Ba3Ag8 in Immm, Pd substituting for Ag (site 3 of 4), 12.5% Pd; r2SCAN; unit cell dimension a 4.503 Å; lattice parameter b 4.721 Å; c 28.09 Å; mean dopant-site bond length (CN = 3) 2.701 Å; volumetric strain based on volume per atom -2.197 %
Zr₃NbN₃(001) slab in Cmcm, orthorhombic, 4.6-Å-thick slab; PBEsol; surface formation energy 1.76 J/m^2
Y3Rh2NiIn3 in P-62m; r2SCAN; volume 20.6 Å³/atom
Al₂B₃P₄As in R3m, rhombohedral; MACE-MPA-0 (machine-learned potential); ΔEf -0.19 eV per atom